According to rSCAN, TlIn$_2$N$_3$O$_6$ (space group C2) (remark: doubtful: the cell and its end members may not have kept one structure) has an excess enthalpy over a mechanical mixture of P3121 TlNO$_2$ and P3121 InNO$_2$ of -1.007 meV/atom.